GaS [R-3m], sheet, 1 layer; PBE+D3(BJ); ionization potential (IP) 6.22 eV; vs measured: GaS (P63/mmc): ionisation energy = 6.5 eV
HfZrSe4 [P21/m, monoclinic], 2D form, 2 layers thick; optB88-vdW; computed minimum direct energy gap 0.329 eV
Fe3Sn(0001) slab [P63/mmc, hexagonal], 8.5 Å thin film; PBEsol; density of states N(E) averaged over approximately EF ± 0.2 eV 0.747 states/eV per atom; spin polarization near the Fermi level -29.55 %; largest local magnetic moment (spin contribution) 2.368 Bohr magnetons
Al4TeSeS2 [P3m1], Sn substituting for Al (site 3 of 4), 1 in 16; PBE+rVV10L (remark: doubtful); net spin magnetic moment per cell 0.001 Bohr magnetons; largest local magnetic moment (spin contribution) 0.000 Bohr magnetons
MgBe4Au3 [R3, rhombohedral], point defect Mg(Au)×, 32 atoms/cell; r2SCAN; density of states N(E) averaged over approximately EF ± 0.4 eV 0.214 states/eV per atom
β-Si3N4 [P63/m], (0001) surface, 7.3 Å film; PBE+D3(BJ); ionization potential (IP) 5.57 eV
MoPt2-type VPt2(001) slab, 16.8 Å thin film; r2SCAN (remark: doubtful: it includes the strain energy of another functional's geometry); γ_surf 2.45 J/m2
NaYO2(11-20) slab [R-3m, rhombohedral], 3.4 Å thin film; HSE06@PBE; computed band gap 4.05 eV
Hf2Te3S3, sheet, under +1% of biaxial strain in its plane; PBE; work function 4.83 eV
In4TeSeS2 [Cm, monoclinic], 2D form, 3 layers thick; r2SCAN+D3(BJ) (remark: doubtful); ionization potential (IP) 5.42 eV
TaPbS2 [P63/mmc, hexagonal], point defect O(S), dopant: O, 25%; r2SCAN; density of states N(E) averaged over approximately EF ± 0.4 eV 0.301 states/eV per atom
akimotoite (MgSiO3) [R-3], Au substituting for Mg, 1 in 14; r2SCAN; substitutional energy 8.94 eV
C40 VSi2(0001) slab, 8.4 Å thin film; BLYP (remark: doubtful: it includes the strain energy of another functional's geometry); γ_surf 1.44 J/m2
LiIO3 [P63], (10-10) surface, 9.4 Å film; WC; computed minimum direct energy gap 3.536 eV
In2AlSb3(11-20) slab [P3m1, trigonal], 6.8 Å thin film; PET-OMAD-S (machine-learned potential); γ_surf 0.47 J/m2
TiGe2(010) slab [Immm, orthorhombic], 3.5 Å thin film; r2SCAN (remark: doubtful: it includes the strain energy of another functional's geometry); γ_surf 0.99 J/m2
Sn3GeO4 [I4mm], sheet, 2 layers; LDA; computed band gap 1.32 eV
Cr2F3Cl3, point defect Co(Cr) in a sheet, dopant: Co, 25%; HSE06 (remark: doubtful); ionization potential (IP) 8.14 eV
LiH [Fm-3m]; r2SCAN; static dielectric constant ε0 13.6; vs measured: static permittivity = 12.9 (table mostly at 300 K)
WMoO6 [P4mm, tetragonal]; r2SCAN; computed width of the largest electronic gap close to EF 0.435 eV; computed energy of the lowest unoccupied state relative to the highest occupied state 0.435 eV
Li9Bi2Sb [Immm, orthorhombic]; PBE; formation enthalpy -0.56 eV per atom
TlI [I4/mmm, tetragonal], point defect V(Tl)×, +1% biaxial strain in the (001) plane, 32-atom supercell; PBE; average outward displacement of the defect's nearest neighbors 0.072 angstrom; largest displacement magnitude among host-lattice atoms 0.087 angstrom
HfZrGe2O8 [I-4], Al substituting for Ge (site 2 of 2), 1 in 4; PBE; computed width of the largest electronic gap close to EF 3.880 eV; computed energy of the lowest unoccupied state relative to the highest occupied state 0.000 eV
NiAl4 [R-3m, rhombohedral]; PBE; unit-cell parameter a 2.837 angstrom; c lattice constant 32.16 angstrom; D_calc 3.703 g/cm3; mean nearest-neighbour (NN) spacing 2.618 angstrom; shortest interatomic distance 2.476 angstrom